TaNF2 (#194); r2SCAN+rVV10; atomic volume 15.0 Å³/atom
Mg3In2AlP3Se2S (Pmn21); r2SCAN+rVV10; formation energy per atom -0.94 eV atom⁻¹
MnFe3Ge4 (R3); r2SCAN meta-GGA; formation energy per atom 0.06 eV atom⁻¹
Hf4HgCd2TlN2 (C2/m), (001) surface, slab: large; RPBE (remark: relaxed again to a volume 11% larger than its try's); ΔE_O (RPBE) 1.25 eV
GaSiAs (Pmn21); r2SCAN meta-GGA; formation energy per atom -0.27 eV atom⁻¹
Au2SiO3 (P41), (101) surface; r2SCAN meta-GGA; surface energy σ 0.62 J/m2
Zn2Rb2O3 (#14), Li substitutional on Zn (Li_Zn); derived from HSE06, and from the study of a defect (r2SCAN, against HSE06's band edges, with one trapped carrier's self-interaction removed); depth of the dopant acceptor level from the nearest band edge 1.19 eV
InCuSi4P4 (#1), (322) slab; r2SCAN meta-GGA (remark: may be polar); surface energy σ 1.06 J/m2
Al3In2La3O12 (#230); r2SCAN meta-GGA; formation energy per atom -3.14 eV atom⁻¹
CaGeN2 (#166); r2SCAN+U ΔSCF, scaled to measurement; predicted lowest Ce³⁺ 4f → 5d excitation energy 1.71 eV
Ru2TbSi2 (#139); r2SCAN meta-GGA; ρ_calc 8.36 g/cm3; decomposition energy (negative if stable) -176 meV/atom; electronic DOS g(EF) 0.42 per eV per atom
LiAlP4 (P41); r2SCAN meta-GGA; K0 60 GPa